Calculated properties

PET-MAD-S 1.6 (machine-learned potential) predicts that bismuth-site tellurium in SrCuBi in P-6m2, No. 187 (sublattice concentration 1/8) has a substitution energy E_sub of -0.99 eV.